Simulation summary

compound, case, functional, remark, result
amorphous In-Ga-Zn oxide (In:Ga:Zn = 1:1:2), "O atom (neighbours Zn at 1.91 Å (which has 4 O), Zn at 2.02 Å (4 O), Zn at 2.03 Å (4 O), In at 2.19 Å (5 O)), defect-free, quenched sample 8", LAK ΔSCF on r2SCAN geometries, not checked against measurements; a learned potential made the glass, core-level O 1s binding-energy shift (relative to its element's mean in the defect-free film) 0.49 eV
amorphous InGaZnO4 with a low mass density of 5.53 g cm⁻³, "Ga atom (bonded to 4 O; 2.57 Å from the defect) at two interstitial H from a split H2 (charge 0; as one H on metal and a hydroxyl; the metals nearest to either H are Zn at 1.7 Å, Zn at 1.7 Å, Zn at 2.3 Å, Ga at 2.4 Å and Ga at 2.6 Å)", r2SCAN, not checked against measurements; a learned potential made the glass; with the core hole its sign may differ, initial-state Ga 1s binding-energy shift (relative to its element's mean in the defect-free film) 0.10 eV; initial-state Ga 1s binding-energy shift (relative to the same atom without the defect) 0.15 eV